- ScCoSi in Pnma: r2SCAN magnetic moment 0.0 μB/atom
- orthorhombic PtSi(011) surface: r2SCAN (remark: on (011), nearest to Si) barrier to splitting adsorbed H2S in r2SCAN 0.01 eV, transition-state energy for splitting H2S in r2SCAN -0.363 eV
- Ni₂Mn(116) surface in I4₁/amd, tetragonal, slab: large: r2SCAN adsorption energy of N by r2SCAN -0.51 eV
- TaS(0001) surface in P6₃/mmc, hexagonal: r2SCAN+rVV10 surface energy 1.1 J/m2